WC gives NaCaLuF6 in P3 an average volume per atom of 11.9 Å3/atom. r2SCAN meta-GGA predicts that orthorhombic K2BaIrO5 in Immm, No. 71 has a N(E) within ~0.2 eV of EF of 0.678 states/eV per atom. TASK gives orthorhombic SeO2 (selenium(IV) oxide) in Pmc21, No. 26 (+0.75% isotropic strain within the (100) plane) a median optical transition energy of 8.246 eV. MACE-MPA-0+D3(BJ) (machine-learned potential) gives ScBiO3 in Cc (-0.75% uniaxial strain along [001]) a total energy per atom referenced to zero strain of 0.413 meV atom⁻¹ and a longitudinal stress in uniaxial tension (+) or compression (−) of -1.263 GPa. N12 predicts that tetragonal Ba2MnZn2As2O2 in I4/mmm, No. 139 (↑↓↑↓ spin stacking of (110) planes) (remark: doubtful: it includes the strain energy of another functional's geometry) has an E − EFM (FM-initialized reference) of 32.79 meV per Mn atom. r2SCAN meta-GGA gives orthorhombic TiNbMo5 in Fmm2, No. 42 (uniaxial strain ε = -0.5% along [010]) a N(E) within ~0.2 eV of EF of 0.800 states/eV per atom, a total energy per atom referenced to zero strain of 0.322 meV atom⁻¹ and a longitudinal stress in uniaxial tension (+) or compression (−) of -1.184 GPa. PET-OMAD-S (machine-learned potential) gives V4Mo3 in I4/mmm an elastic stiffness coefficient c44 of 26.20 GPa, a VRH Poisson's ratio of 0.396, a polycrystalline longitudinal sound velocity of 5.631 km/s, an aggregate shear-wave velocity VS of 2.340 km/s and a Debye temperature from elastic constants of 327.7 K. DFT (PBEsol) predicts that monoclinic Pt2PdTeSe5 in Cm, No. 8 has a calculated band gap Eg of 0.00 eV.